Simulation summary

| Compound | Symmetry | Case | Theory | Remark | Result |
|---|---|---|---|---|---|
| MgCu2SiSe4 | Pmn21 | Sb substituting for Si, 1 in 4 | LDA | doubtful: it includes the strain energy of another functional's geometry | substitution energy E_sub 1.7 eV |
| CdGa4P4Se | Cm | - | HSE06 | - | a 6.774 angstrom; b 3.913 angstrom; unit-cell edge length c 16.55 angstrom; density 4.541 g cm⁻³; average nearest-neighbor distance ⟨d_NN⟩ 2.395 angstrom; mean nearest-neighbour (NN) distance of selenium for a coordination number of 4 2.570 angstrom |
| Al5Ga2N7 (001) surface | #12 | 12.8 Å slab | r2SCAN | - | valence band maximum below the vacuum level 5.3 eV |
| Sc2Rh5ZnB2 | P4/mbm | neutral B antisite on the Zn site, 40-atom cell, from the pure elements | SevenNet-l3i5 (machine-learned potential) | - | defect formation energy 1.5 eV |
| Al2CuPd2Y3Mg | #38 | neutral missing Y atom (VY) (site 2 of 2), 36-atom supercell, referenced to the pure elements | r2SCAN+SOC | doubtful: it includes the strain energy of another functional's geometry | defect formation energy 3.2 eV |
| L12 TiPd3 | Pm-3m | Si substituting for Pd, 1 in 24 | HSE06 | - | average DOS within approximately ±0.4 eV of the Fermi level 0.703 states/eV per atom |
| MgRh6Si4 | P-6m2 | neutral Si-on-Rh antisite (5-fold site), 33-atom cell | r2SCAN | - | average DOS within approximately ±0.4 eV of the Fermi level 0.324 states/eV per atom |
| Co6IrTa | #123 | neutral missing Co atom (VCo) (next to 8 Co and 4 Ir), periodic cell with 32 atoms | r2SCAN | - | average DOS within approximately ±0.4 eV of the Fermi level 0.856 states/eV per atom; spin polarisation in the vicinity of the Fermi level -50.56 %; net spin magnetic moment per cell 35.05 μ_B; largest local magnetic moment (spin contribution) 1.883 μ_B |
| Pt2YCa (110) surface | #38 | 10.0 Å slab | HSE12s | doubtful: it includes the strain energy of another functional's geometry | surface energy per unit area 0.9 J m⁻² |
| BiCuAgO4 | #74 | neutral Bi self-interstitial (Bi_{i}), 28-atom supercell, referenced to the pure elements | r2SCAN | - | defect formation energy -1.4 eV |
| Rh3MnZr4 (110) surface | #123 | 6.8 Å slab | r2SCAN+rVV10 | doubtful: it includes the strain energy of another functional's geometry | surface energy per unit area 1.8 J m⁻² |
| Al3InPSb3 | #25 | neutral missing Sb atom (VSb) (site 2 of 3), periodic cell with 32 atoms | PBEsol | - | net spin magnetic moment per cell 0.926 μ_B; largest local magnetic moment (spin contribution) 0.042 μ_B |